DFT results

| Compound | Space group | Case | Theory | Remark | Result |
|---|---|---|---|---|---|
| formation of Rh(CH2CHCH)(CO)2* and H* from Rh(CH2CHCH2)(CO)2* on the Al/Rh-terminated RhAl(110) slab with CH3 preadsorbed at a surface density of 5.9 nm⁻² | - | periodic surface cell of 1.01 square nanometres | RPBE//rev-vdW-DF2 | the barrier may be too high, as the path starts above the reactants' lowest state; the layer rearranges into a higher form than its reference, and a lower one may exist; the reactant is unbound in this method, so this means little | forward barrier Ea,fwd, referenced to the adsorbed reactant 1.83 eV |
| clean (0001) surface of titanium | - | O atom (in C4MoO4; bonded to C, and to 3 Ti of the surface; one of 3 alike) of reacted Mo(CO)6 (split into C4MoO4 (on Ti), C (on Ti), O (on Ti) and CO (on Ti)), coverage = 0.84/nm2 | RPBE ΔSCF on r²SCAN+rVV10 geometries | not checked against measurements; other products may be lower | core-level shift (CLS) of O 1s, after addition of the surface's pre-adsorption work function, with respect to O bound to C in the free hexacarbonylmolybdenum(0) molecule -3.17 eV |
| elementary step Si2Cl6* → SiCl2SiCl3* + Cl* on the Co/Si-terminated CoSi(100) surface precovered by 2.6 acac nm⁻² | - | 1.56 nm² cell, acac: acetylacetonate | harmonic transition-state theory on r²SCAN+rVV10//rev-vdW-DF2 | the same calculation in rev-vdW-DF2 missed its lab check on clean surfaces' barriers; getting through the layer probably has a higher barrier; the slab's lower magnetic state isn't used; may be too fast, as any rise to the separated fragments isn't counted | log10 of the forward rate constant in s⁻¹ at 200 °C 2.6; log10 of the forward rate constant in s⁻¹ at 300 °C 4.1; log10 of the forward rate constant in s⁻¹ at 400 °C 5.2; log10(sr) at 300 °C, with sr the reactive sticking coefficient without blocking by the layer -8.4 |
| zinc-blende Si0.5Ge0.5 | F-43m | Mn interstitial, ordered alloy, lowest-energy configuration along the migration path | HSE06 | not checked against measurements | relaxation volume in charge state 0 5.9 Å³ |